Simulation summary

Calculations on the (111)-oriented NiSi2–O–NiSi2 sandwich with Si-terminated CaF2-structure leads and 14.3 interlayer atoms per nm² (bottom-up layer sequence, 0° between close-packed rows, leads aligned with one another) with r2SCAN + Landauer transport (remark: this method missed its lab check on sharp joins of pure metals; an idealized interface; a lower structure may exist) yield a specific resistance of 8.89 fΩ m², a mean electron reflection probability of 83.5 % and a specific Landauer conductance (per unit area) of 0.09396 ×10¹⁵ S/m². With r2SCAN + Landauer transport, we obtain for the Σ5 (740)/(810)[001] asymmetric tilt grain boundary in fcc Al (remark: this method missed its lab check) a specific resistance of 0.394 fΩ m², a ⟨R⟩ for electrons impinging from the (740) grain of 34.6 %, a ⟨R⟩ for electrons impinging from the (810) grain of 37.4 % and a specific Landauer conductance (per unit area) of 0.9139 ×10¹⁵ S/m². With r2SCAN + Landauer transport, we obtain for the [1-100] symmetric tilt grain boundary with boundary plane (11-26) in hcp Ti (remark: this method missed its lab check; a lower structure may exist) a specific resistance of 1.54 fΩ m², a mean electron reflection probability of 50.8 % and a specific Landauer conductance (per unit area) of 0.3310 ×10¹⁵ S/m². Calculations on the bcc Ta(110) / C11b MoSi2(110) junction (written bottom/top, 7:3 surface unit cells matched, mismatch strain up to 1.6%, each crystal twisted by 6° from the previous one (close-packed rows)) with LAK + Landauer transport (remark: the same calculation in r2SCAN missed its lab check on sharp joins of pure metals; an idealized interface; sensitive to the cell, as the crystal has few channels) yield a specific resistance of 9.24 fΩ m², a mean electron reflection probability for incidence from the lower Ta of 95.7 %, a R̄ for electrons incident from the upper MoSi2 of 33.5 % and a specific Landauer conductance (per unit area) of 0.06990 ×10¹⁵ S/m². Calculations on the interface between bcc tungsten (110) and fcc aluminum (111) (written bottom/top, 14:15 surface unit cells matched, mismatch strain up to 1.6%, each crystal twisted by 11° from the previous one (close-packed rows)) with PBEsol + Landauer transport (remark: the same calculation in r2SCAN missed its lab check; an idealized interface) yield a specific resistance of 1.79 fΩ m², a mean electron reflection probability for incidence from the lower W of 56.9 %, a mean electron reflection probability for incidence from the upper Al of 75.4 % and a specific Landauer conductance (per unit area) of 0.3705 ×10¹⁵ S/m². With LAK + Landauer transport, we obtain for the (11-23)[1-100] symmetric tilt grain boundary in hcp Os (remark: the same calculation in r2SCAN missed its lab check) a specific resistance of 0.804 fΩ m², a mean electron reflection probability of 53.0 % and a specific Landauer conductance (per unit area) of 0.6597 ×10¹⁵ S/m². With LDA + Landauer transport, we obtain for the Σ17 (410)[001] symmetric tilt grain boundary in rock-salt ZrN (remark: the same calculation in r2SCAN missed its lab check on pure metals' clean boundaries; its magnetic state is unsure) a specific resistance of 1.19 fΩ m², a mean electron reflection probability of 56.2 % and a specific Landauer conductance (per unit area) of 0.4705 ×10¹⁵ S/m². With PBEsol + spin-orbit coupling + Landauer transport, we obtain for the (332) symmetric tilt boundary with tilt axis [1-10] in C11b WSi2 (remark: the same calculation in r2SCAN missed its lab check on pure metals' clean boundaries; sensitive to the cell, as the crystal has few channels) a specific resistance of 26.9 fΩ m², a mean electron reflection probability of 78.8 % and a specific Landauer conductance (per unit area) of 0.02926 ×10¹⁵ S/m². With LDA + Landauer transport, we obtain for the hcp Ru(0001) / about 7 Å of melt-quenched RuO2 / hcp Ru(0001) junction (small samples, N = 3, lowest-energy one taken, film stack named from the bottom layer upward, close-packed directions parallel) (remark: the same calculation in r2SCAN missed its lab check on sharp joins of pure metals; a learned potential made the glass; the film has reacted with the leads; its magnetic state is unsure) a specific resistance of 2.35 fΩ m², a mean electron reflection probability of 79.9 % and a specific Landauer conductance (per unit area) of 0.3400 ×10¹⁵ S/m². Calculations on the (10-15)[1-210] symmetric tilt grain boundary in hcp Re with PBEsol + spin-orbit coupling + Landauer transport (remark: the same calculation in r2SCAN missed its lab check; may depend on the cell's size) yield a specific resistance of 1.47 fΩ m², a mean electron reflection probability of 60.3 % and a specific Landauer conductance (per unit area) of 0.4094 ×10¹⁵ S/m². Calculations on the hcp Ru(0001)/MnP-type PdSi(010) interface (written bottom/top, 16:3 surface unit cells matched, mismatch strain up to 1.6%, each crystal twisted by 9° from the previous one (close-packed rows)) with PBEsol + Landauer transport (remark: the same calculation in r2SCAN missed its lab check on sharp joins of pure metals; an idealized interface; may not be converged; a lower structure may exist) yield a specific resistance of 1.81 fΩ m², a mean electron reflection probability for incidence from the lower Ru of 80.8 %, a R̄ for electrons incident from the upper PdSi of 34.9 % and a specific Landauer conductance (per unit area) of 0.3193 ×10¹⁵ S/m². With r2SCAN + Landauer transport, we obtain for the Σ97 (5 5 12)[1-10] symmetric tilt grain boundary in bcc W (remark: this method missed its lab check) a specific resistance of 1.18 fΩ m², a mean electron reflection probability of 50.0 % and a specific Landauer conductance (per unit area) of 0.4222 ×10¹⁵ S/m². Calculations on the hcp Ru(0001) / 3 atomic planes of Ta-terminated rock-salt TaN(111) / CsCl-type NiAl(110) junction (bottom/middle/top, surface cell ratio 21:16:11, ε_max = 2.9%, in-plane rotation of close-packed rows between adjacent crystals 11° (lower interface), 11° (upper interface)) with LAK + Landauer transport (remark: the same calculation in r2SCAN missed its lab check on sharp joins of pure metals; an idealized interface) yield a specific resistance of 1.51 fΩ m², a mean electron reflection probability for incidence from the lower Ru of 74.5 %, a R̄ for electrons incident from the upper NiAl of 57.3 % and a specific Landauer conductance (per unit area) of 0.4366 ×10¹⁵ S/m². With r2SCAN + Landauer transport, we obtain for the Ru2Al3(110) (Os2Al3-type) / TaN(111) (rock-salt, 7 atomic layers, Ta-terminated) / Ru2Al3(110) (Os2Al3-type) stack (bottom/middle/top, surface cell ratio 4:15:4, ε_max = 3.2%, in-plane rotation of close-packed rows between adjacent crystals 11° (lower interface), 11° (upper interface)) (remark: this method missed its lab check on sharp joins of pure metals; an idealized interface) a specific resistance of 4.65 fΩ m², a mean electron reflection probability of 70.5 % and a specific Landauer conductance (per unit area) of 0.1517 ×10¹⁵ S/m². Calculations on the bcc Mo(110) / C54 TiSi2(001) junction (bottom layer first, surface-cell ratio 11:4, at most 2% strain, each crystal's close-packed direction rotated by 12° relative to that of the one below, lattice parameters ordered a < b < c) with r2SCAN + Landauer transport (remark: this method missed its lab check on sharp joins of pure metals; an idealized interface) yield a specific resistance of 1.77 fΩ m², a mean electron reflection probability for incidence from the lower Mo of 72.4 %, a R̄ for electrons incident from the upper TiSi2 of 40.1 % and a specific Landauer conductance (per unit area) of 0.3186 ×10¹⁵ S/m². Calculations on the CsCl-type NiAl(110) / 4 atomic planes of bcc W(110) / CsCl-type NiAl(110) junction (bottom/middle/top, surface cell ratio 4:6:4, ε_max = 2.9%, in-plane rotation of close-packed rows between adjacent crystals 16° (lower interface), 16° (upper interface)) with r2SCAN + Landauer transport (remark: this method missed its lab check on sharp joins of pure metals; an idealized interface) yield a specific resistance of 2.55 fΩ m², a mean electron reflection probability of 72.7 % and a specific Landauer conductance (per unit area) of 0.2846 ×10¹⁵ S/m².